[r2SCAN] Ba2Pd3Sr2 (C2/m): magnetic polarization J = 0.014 T, spin polarization ratio at the Fermi level = -5 %
[r²SCAN+U] O8TiV3 (P1): magnetic polarization J = 0.25 T
[r2SCAN] C3P2Sc8 (C2/m): magnetic polarization J = 0.098 T, spin polarization ratio at the Fermi level = 6 %
[r²SCAN+rVV10] Cs2KCu2Br6 (C2/m): magnetic polarization J = 0.030 T, spin polarization ratio at the Fermi level = -100 %